Task: estimate the r2SCAN result for Sc₃Pd₇ (C2/m, #12).
Answer: interband ε2 (3 eV) 19 and interband ε2 (5 eV) 8.7

Q: What does r2SCAN give for Ta6Nb5Ir (Immm)?
A: The interband ε2 (0.5 eV) is 103, the interband ε2 (0.75 eV) is 44, the interband ε2 (1 eV) is 27, the interband ε2 (1.25 eV) is 25, the interband ε2 (1.5 eV) is 25 and the interband ε2 (2 eV) is 20.